Simulation summary

C12H14Cl2N2Zn (space group C2/c)
functional: r²SCAN+rVV10 shifted to the HSE06 gap
refractive index at 589 nm at 26° to the c axis: 1.73
refractive index n along [010] at λ = 589 nm: 1.74
RI at 589 nm (vibration direction 45° from a): 1.90